First-principles data

Compound & Symmetry & System & Functional & Result \\
\hline
FrBaCl3 & I4/mcm & start: PBE & G₀W₀@PBE & minimum direct band gap from G0W0 on top of PBE 7.43 eV; direct–fundamental QP gap difference E_dir − Eg (single-shot GW starting from PBE) 0.00 eV \\
LiRaI3 & No. 221 & - & HSE06 hybrid DFT & calculated minimum vertical gap between the valence and conduction bands 3.47 eV \\